r²SCAN+rVV10, from the optical spectrum predicts that Li11Cd7Sn2As8 [P-4m2] has an intraband plasma energy ħω_p of 2.31 eV.